Computed values

crystal, space group, system, theory, surface energy γ [J/m²]
(101̄1)-oriented hexagonal B₂LaMgNi₈ surface, "P6/mmm, hexagonal", nonmagnetic calculation, r2SCAN meta-GGA, 2.06